First-principles data

At the DFT (PBE) level, Mn2CoFe3 in P3m1 shows a near-Fermi-level density of states (DOS, window half-width ≈ 0.2 eV) of 1.319 states/eV per atom.